cesium lithium magnesium sulfide CsLiMgS2 (C2/m), P_S (5-fold site), 1 in 12; evGW0@r2SCAN; calculated gap between filled and empty levels 2.486 eV
tantalum sulfide Ta2S, sheet; HSE12s; calculated gap between filled and empty levels 0.000 eV
BaSrNCl (R3m), K_Sr, 1 in 7; DD-r2SCANH; calculated gap between filled and empty levels 0.000 eV; net spin moment of the cell 1 μB; largest spin moment on one atom 0.245 μB
stannite Cu2CdGeSe4 (I-42m), Hf substituting for Cd, 1 in 4; PBEsol (remark: doubtful: the moment doesn't fit the electron count, so bands are partly filled on this k-mesh); calculated gap between filled and empty levels 0.000 eV